Simulation summary

Bi₂Sc₂AlN₅ (space group R3m, No. 160) / r2SCAN / ΔEf -0.62 eV per atom
Sc₃Pd₂Ga₃Si (space group P-62m, No. 189) / TM / ΔEf -0.77 eV per atom